Computed values

At the GFN1-xTB (tight binding) level, zinc blende AlAs (F-43m) shows an empirical Vickers hardness estimate of 4.141 GPa, a longitudinal sound speed in the polycrystalline material of 5.147 km/s, a shear sound speed (polycrystalline) of 2.652 km/s and a Debye temperature from elastic constants of 317.0 K. As measured, AlAs (F-43m) has a Knoop hardness of 490 kgf/mm², a longitudinal speed of sound of 5.7 km/s (approximate, derived from GaAs/AlAs superlattice line frequencies with elastic model, along growth axis, Raman folded acoustic phonons) and a Debye temperature of 416 K (single crystal).
At the PET-MAD-S 1.6 (machine-learned potential) level, cubic AsGa shows an empirical Vickers hardness estimate of 6.156 GPa, a longitudinal sound speed in the polycrystalline material of 4.718 km/s, a shear sound speed (polycrystalline) of 2.784 km/s and a Debye temperature from elastic constants of 323.7 K. As measured, it has a microindentation hardness of 721 kgf/mm², a longitudinal speed of sound of 5.12 km/s, a transverse speed of sound of 3.35 km/s (300 K) and a Debye temperature of 345 K.